Formula	Case	Theory	Remark	Energy cost of dividing into two surface-bound clusters with 2 and 2 atoms [eV]
4-atom Nb cluster on clean Si(100), p(2×2) asymmetric-dimer reconstruction	lowest total energy among the structures sampled, no cluster-surface reaction	r2SCAN+rVV10	this method missed its lab check; an atom lies within the surface; rests on an intact structure that is metastable against reacting with the surface; the flat form isn't level	1.63
supported Pd_4 cluster on 1L HfS2 (1T polytype)	lowest total energy among the structures sampled, no cluster-surface reaction	PBEsol	the same calculation in r2SCAN+rVV10 missed its lab check; rests on an intact structure that is metastable against reacting with the surface	0.12